Computed values

compound & symmetry & case & theory & remark & result \\
\hline
Cl/Ge(001)-(2×1) & - & reaction PH3(g) + Cl* → PH2* + HCl(g) (exchange with a surface group; the two bonds swap partners) at a surface Ge atom, surface cell area 2.56 nm² & transition-state theory on ωB97M-V//r²SCAN+rVV10 & not checked against measurements & log10 of the reaction rate per free site in s⁻¹ from the gas at 1 Torr and 300 °C -2.2; log10 of the reaction rate per free site in s⁻¹ from the gas at 1 Torr and 400 °C -1.5; log10 of the reaction rate per free site in s⁻¹ from the gas at 1 Torr and 500 °C -1.0 \\
ferroelectric orthorhombic HfO2 & - & C dopant on an O site, O site with 4 Hf ligands, mean bond length 2.18 Å, net spin moment 1 μB when the charge is +5 and 0 μB when it is +4 & DD-r²SCAN & it has rearranged away from the named sites; one charge is never the lowest (negative U); an unsure charge correction; a lower structure may be missing; such values missed their lab check & E(q = +5, Req of q = +4) − E(q = +5, Req of q = +5) 1.64 eV; mean number of phonons emitted (Huang–Rhys factor) on relaxing in charge state +5 from the charge +4 geometry 36; effective phonon energy ħΩ in charge state +5, along the +5/+4 configuration coordinate 41 meV; E(q = +4, Req of q = +5) − E(q = +4, Req of q = +4) 1.73 eV; mean number of phonons emitted (Huang–Rhys factor) on relaxing in charge state +4 from the charge +5 geometry 35; effective phonon energy ħΩ in charge state +4, along the +5/+4 configuration coordinate 45 meV \\
ZrHfO4 & P2_1 & Br dopant on an O site, ordered alloy structure, 2a position with a local environment of 2 Zr, 1 Hf and 1 O, site–neighbour distances averaging 2.21 Å & DFT (r2SCAN) & - & Bader charge of the Br atom in charge state +1 -0.58 e \\
Pt(111) surface with a 1/4 ML (2×2) oxygen overlayer in fcc hollow sites & - & C atom (in C8H10O2Ru; bonded to 2 H, C and Ru; one of 2 alike) of the adsorbed product of the step Ru(dmbd)(CO)3 → Ru(dmbd)(CO)2* + CO* (dmbd = 2,3-dimethylbutadiene), at a coverage of 0.94/nm² & r²SCAN ΔSCF on r²SCAN+rVV10 geometries & not checked against measurements; the program warned about the relaxation's electronic state; the product may have lower forms & core-level C 1s binding-energy shift (relative to C bonded to 2 H, C and Ru in gaseous Ru(dmbd)(CO)3, after adding the adsorbate-free surface's work function) -0.19 eV; initial-state part of the C 1s shift (relative to C bonded to 2 H, C and Ru in gaseous Ru(dmbd)(CO)3, after adding the adsorbate-free surface's work function) 1.70 eV; final-state (screening) part of the C 1s shift (relative to C bonded to 2 H, C and Ru in gaseous Ru(dmbd)(CO)3, after adding the adsorbate-free surface's work function) -1.89 eV \\
vacancy-compensated Tb-doped Pca2₁ HfO2, Tb on 18.8% of cation sites and vacancies on 4.69% of O sites & - & no applied stress, one quasirandom Hf26Tb6O61 supercell, single-domain homogeneous reversal by way of the T phase (P4_2/nmc) & r²SCAN+rVV10 & not checked against measurements; the polar phase is strongly distorted; the tetragonal structure is distorted; the reversed state isn't stable & kinetic barrier to reach the tetragonal polymorph 16.0 meV per formula unit \\
amorphous In-Ga-Zn oxide (In:Ga:Zn = 1:1:2) & - & Zn atom (bonded to 4 O; 3.79 Å from the defect) at an O vacancy (charge +2; the missing O was bonded to 1 In and 2 Ga; nearest metals Ga at 1.8 Å, In at 2.4 Å, Ga at 2.7 Å, Ga at 3.2 Å and In at 3.6 Å) & LAK on r²SCAN geometries & such values missed their lab check; a learned potential made the glass & ⁶⁷Zn NMR quadrupolar coupling parameter C_Q 40.1 MHz \\
amorphous ternary oxide containing indium and zinc in a mole ratio of 1 to 5 & - & O atom (bonded to 1 In and 3 Zn; 3.09 Å from the defect) at an O vacancy holding two H (charge +2; as one H on metal and a hydroxyl; the missing O was bonded to 4 Zn; nearest metals Zn at 1.7 Å, Zn at 2.0 Å, Zn at 2.2 Å, Zn at 2.6 Å and In at 3.1 Å) & LAK on r²SCAN geometries & such values missed their lab check; a learned potential made the glass; includes a lasting rearrangement of the glass & electric quadrupole coupling constant C_Q of the O-17 nucleus 2.30 MHz \\
Ta4N3 & I4/mmm & Sn on Ta's site, vacancy-ordered rock-salt structure, the lowest of the inequivalent sites & DFT (r2SCAN) & not checked against measurements; the ideal crystal is unstable in this method & dissolution energy of Sn with elemental bulk Sn and Ta as reference states 4.42 eV \\
the aqueous cleavage of the Si-N bond of SiF3-NHSi(OH)3 (a cluster model of silicon nitride) by water (helped by H3PO4) & - & 3 further explicit waters, etchant at 1 mol/L, associative path & ωB97M-V/SMD//B3LYP-D4 & this method missed its lab check & reactant complex (RC) electronic energy relative to infinitely separated reactants -49.9 kJ mol⁻¹; electronic energy of the Si–O bond-forming first transition state with respect to the separated reactants -44.1 kJ mol⁻¹; electronic energy of intermediate 1 (adduct) referenced to the infinitely separated reactants -60.1 kJ mol⁻¹; relative electronic energy of TS2 (H transfer, separated reactants as zero) -46.3 kJ mol⁻¹; electronic energy of the adduct intermediate IM2 with respect to the separated reactants -91.2 kJ mol⁻¹; electronic energy of the third transition state (formation of the Si–O bond) with respect to the isolated reactants -76.5 kJ mol⁻¹ \\
amorphous In-Ga oxide (In:Ga = 1:2) & - & O atom (bonded to 1 In and 2 Ga; 2.88 Å from the defect) at interstitial H (charge -1; as H on metal; nearest metals Ga at 1.8 Å, In at 2.1 Å, In at 2.4 Å, In at 3.3 Å and Ga at 3.5 Å) & LAK on r²SCAN geometries & such values missed their lab check; a learned potential made the glass; usually not the lowest form at this charge; includes a lasting rearrangement of the glass & electric quadrupole coupling constant C_Q of the O-17 nucleus 3.39 MHz \\
GaAs & - & C–vacancy defect pair (C_As–V_As), charge -1, spin 1/2, about C1 symmetry, nucleus: As with 4 Ga at 2.44 to 2.51 Å, 2.48 Å from the atom with the most spin & hybrid DFT (HSE06) & this charge is never the stable one; the isotropic part lacks core polarization; in a test radical the isotropic part was over 25% off the all-electron value & smallest-magnitude principal value of the ⁷⁵As hyperfine tensor 101 MHz; principal HFCC A(⁷⁵As), intermediate in magnitude 106 MHz; ⁷⁵As hyperfine principal component Azz (largest in magnitude) 158 MHz \\
GaAs (F-43m) with Sn replacing 3.12% of the As atoms (6.9×10²⁰ cm⁻³) & - & non-SOC calculation, ordered array of neutral impurities, host at its undoped r2SCAN lattice constants & TASK on r²SCAN geometries & the same calculation in HSE06 missed its lab check & Burstein–Moss shift of the undoped host at the same hole concentration in the rigid-band approximation 0.421 eV; Drude effective mass for an equal density of holes in the rigid bands of the undoped host 0.400 m_0; unscreened ħω_p (undoped host, rigid bands, same hole concentration) 1.54 eV \\
amorphous ternary oxide containing gallium and zinc in a mole ratio of 5 to 1 & - & O atom (bonded to 2 Ga and 1 Zn; 1.44 Å from the defect) at interstitial H (charge -1; as a hydroxyl; nearest metals Ga at 2.3 Å, Ga at 2.4 Å, Ga at 2.6 Å, Ga at 2.7 Å and Zn at 3.1 Å) & DFT (r2SCAN) & not checked against measurements; a learned potential made the glass; metals trap two of the electrons; without the cell's charged background, about 0.2 eV higher per unit of positive charge; with the core hole its sign may differ & ΔEB(O 1s, initial state) with respect to the pristine-film O average -0.31 eV; initial-state oxygen 1s core-electron binding energy minus that of the same atom without the defect 0.08 eV \\
H atom on the mixed Co/Si-terminated CoSi(100) surface bearing 3.4 CO/nm² & - & 1.17 nm² surface supercell & r²SCAN+rVV10//rev-vdW-DF2 & the same calculation in rev-vdW-DF2 missed its lab check on clean surfaces; the slab's lower magnetic state isn't used & formation energy E_f with respect to gaseous H2 -0.27 eV; change in adsorption energy relative to the clean surface (positive = weaker binding) 0.02 eV \\
gas-phase protolysis Rh(cod)Cp + HBr → Rh(cod)Br + CpH & - & cod: 1,5-cyclooctadiene & ωB97X-D3(BJ) & - & ΔS_rxn at 298 K and 1 bar 39.8 J/(mol K); ZPE correction to ΔH_rxn 8.8 kJ mol⁻¹ \\
polar orthorhombic HfO2 with Ti substituting for 6.25% of the cations & - & ε = -2% (biaxial), (111) film, Hf30Ti2O64 SQS supercell, uniform P reversal, spacer and polar layers trading places & HSE06 on r²SCAN+rVV10 geometries & not checked against measurements & switching barrier Eb 38.9 meV per formula unit \\
Pb on W's site in free-standing monolayer 2H-WSe2 & - & - & hybrid DFT (HSE06) & such sites, shapes and spins missed their lab check & Pb Bader charge, charge state -1 0.98 e; total spin moment, charge state -2 0.0 μB; nearest-neighbour Pb–Se distance in charge state -2 2.73 Å; Pb Bader charge, charge state -2 1.00 e \\
a-In-Ga-Zn-O (In:Ga:Zn = 10:1:1) containing an H_i defect & - & site average & DD-PBE0 & a learned potential made the glass; not checked against measurements; some of its traps are shallow in r2SCAN, and may ionise in a larger cell & formation energy difference ΔEf (OH adjacent to two trapped electrons − hydride, q = -1) -0.30 eV \\
clean NiSi(010) (Pnma setting, b the shortest axis) & - & surface Ni atom (bonded to 4 Si, and to I and Ti of the adsorbate; 0.2 Å above the adsorbate-free surface's top heavy atom) beside intact adsorbed TiI4, at a coverage of 0.89/nm² & r²SCAN on r²SCAN+rVV10 geometries & the thin slab distorts; the surface is metastable, as it has a lower form; partly dissociated, with a bond stretched by over 18%; at best metastable, as a reacted form is lower & Ni Bader charge (ground state) -0.52 e; final-state Bader charge of Ni, including the core-hole charge -0.12 e \\
amorphous In-Ga oxide (In:Ga = 2:1) & - & In atom (neighbours O at 2.09, 2.15, 2.16, 2.23 and 2.27 Å; nearest metal Ga at 3.12 Å; 3.55 Å from the defect) at an O vacancy (charge +2; the missing O was bonded to 2 In and 1 Ga; nearest metals Ga at 2.0 Å, In at 2.2 Å, In at 2.6 Å, In at 3.0 Å and Ga at 3.4 Å) & DFT (r2SCAN) & not checked against measurements; a learned potential made the glass; without the cell's charged background, about 0.2 eV higher per unit of positive charge; with the core hole its sign may differ & ΔEB(In 1s, initial state) with respect to the pristine-film In average 0.30 eV; initial-state indium 1s core-electron binding energy minus that of the same atom without the defect 0.46 eV \\
alpha-quartz SiO2 & - & Hf–Hf defect pair (Hf_Si–Hf_Si), charge +1, spin 1/2, about C1 symmetry, nucleus: O with 1 Si at 1.61 Å and 1 Hf at 1.90 Å, 2.51 Å from the atom with the most spin & hybrid DFT (HSE06) & - & local p-channel spin population (PAW-sphere projection) 0.045 electrons \\
GaP & - & Cd–vacancy defect pair (Cd_Ga–V_P), charge +1, spin 1/2, about Cs symmetry, nucleus: Ga with 4 P at 2.36 to 2.39 Å, 3.7 Å from the atom with the most spin, mean of 2 alike & PBEsol on HSE06 geometries & this charge is never the stable one; the isotropic part lacks core polarization & ⁶⁹Ga isotropic hyperfine coupling 23.5 MHz; anisotropic part (A∥ − a_iso)/2 of the ⁶⁹Ga hyperfine interaction 1.58 MHz \\
cubic W & Im-3m & In on W's site at the ⟨100⟩ edge dislocation, b = ⟨100⟩, line direction ⟨011⟩, slip plane (011), defect spacing of 8.9 Å along the line & DFT (PBEsol) & - & shortest interatomic distance to In in the bulk crystal 2.80 Å; Löwdin atomic charge on In (bulk) -0.76 e \\
SiHCl3 silylation of the tantalum precursor Ta((CH3)3CN)(N(CH3)2)3 in the gas phase, forming Ta((CH3)3CN)(N(CH3)2)2(SiCl3) and releasing HN(CH3)2 & - & - & PBE0-D3(BJ)//ωB97X-D3(BJ) & not checked against measurements; one step's saddle wasn't found in DFT & enthalpy of the singlet transition state for step 1 of 2 relative to the separated reactants at 298 K 36.1 kJ mol⁻¹ \\
tetragonal ZnMgSe2 & P-4m2 & Mo interstitial, alloy with ordered site occupancies, growth conditions best suited to forming the defect, μ_Mo − μ_Mo(elemental) = 0 eV & r²SCAN+rVV10 with HSE06 band edges & a lower state may be missing; not checked against measurements & E_f(q = +2, EF = E_VBM) 0.84 eV; E_f(q = +1, EF = E_VBM) 2.38 eV; E_f(q = 0, EF = E_VBM) 4.85 eV; E_f(q = -1, EF = E_VBM) 7.59 eV; E_f(q = -2, EF = E_VBM) 11.36 eV; ΔHf (EF = E_VBM + Eg/2) 3.79 eV \\
amorphous In-Zn oxide (In:Zn = 2:1) & - & O atom (bonded to 4 In; to 3 In without the defect; 3.88 Å from the defect) at an O vacancy (charge +2; the missing O was bonded to 3 In and 1 Zn; nearest metals Zn at 2.1 Å, In at 2.4 Å, In at 2.5 Å, In at 3.0 Å and Zn at 3.7 Å) & LAK on r²SCAN geometries & such values missed their lab check; a learned potential made the glass; includes a lasting rearrangement of the glass; the sign means little, as η is near 1 & electric quadrupole coupling constant C_Q of the O-17 nucleus -1.59 MHz \\
reaction Si3H8* → SiH3SiHSiH3* + H* on Si-terminated TaSi2(10-12) precovered with 3.9 N(CH3)2 per nm² & - & 1.53 nm² surface supercell & r²SCAN+rVV10//rev-vdW-DF2 & not checked against measurements; an adsorbed state may be short-lived; it may split as it lands; the surface itself rearranges; the layer rearranges into a higher form than its reference, and a lower one may exist & reaction energy E_rxn, non-interacting separate adsorbates -0.85 eV \\
gas-phase protolysis Nb((CH3)3CN)(N(CH3)2)3 + CH3OH → Nb((CH3)3CN)(N(CH3)2)2(CH3O) + HN(CH3)2 & - & - & ωB97X-D3(BJ) & - & ΔS‡(298 K, 1 bar) relative to separated reactants on the singlet surface -176.7 J/(mol K); zero-point vibrational energy contribution to the enthalpy of activation from separated reactants along the singlet path -0.7 kJ mol⁻¹ \\
TiSi2 & Cmcm & W on Ti's site & PBEsol on r²SCAN geometries & not checked against measurements & dissolution energy of W with elemental bulk W and Ti as reference states 1.83 eV \\
TiN(111), with a full layer of NH in the places of the next N & - & etch step *NH + HF(g) → F (on 1 Ti) + *NH-H (HF splitting its H-F bond), surface unit cell of 0.93 nm² & r²SCAN+rVV10 & - & zero-point energy correction to the activation barrier, relative to the adsorbed state 0.02 eV; ΔZPE of the transition state relative to the separated reactants 0.10 eV; zero-point correction to the adsorption energy before reaction 0.09 eV \\
polar o-Hf0.5Zr0.5O2 co-doped on the cation sublattice with Ge (6.25%) and Ce (6.25%) & - & unstressed, disorder represented by a single Hf14Zr14Ge2Ce2O64 quasirandom cell & DFT (r2SCAN) & not checked against measurements & lattice parameter a 5.313 Å; b-axis length 5.066 Å; c lattice parameter 5.087 Å \\
reaction Rh(PF3)* → Rh* + PF3* on Si-terminated MnP-type RhSi(011) (axes b < a < c) precovered with 15.2 Si per nm² & - & 1.58 nm² surface supercell & harmonic transition-state theory on optB88-vdW//rev-vdW-DF2 & the same calculation in rev-vdW-DF2 missed its lab check on clean surfaces' barriers; the surface itself rearranges; only an estimate, as no saddle converged & log₁₀ of the forward rate constant kf (s⁻¹) at 200 °C -3.2; log₁₀ of the forward rate constant kf (s⁻¹) at 300 °C -0.3; log₁₀ of the forward rate constant kf (s⁻¹) at 400 °C 1.7; log10 of the reverse reaction rate per site in s⁻¹ at unit coverages and 300 °C 10.1 \\